First-principles data

DFT-PBEsol gives orthorhombic Al2 Co2 Nb1 Pt2 Ti1 [C222, orthorhombic] an average distance d_avg from Nb to the 12 nearest atoms of 2.701 Å.